Simulation summary

At the B2GP-PLYP-D3(BJ)//ωB97X-D3(BJ) level, the gas-phase dissociative ionization e⁻ + SnBr3I → SnBr2I + Br⁺ + 2 e⁻ (remark: not checked against measurements) shows a thermochemical threshold energy at 0 K of 14.56 eV.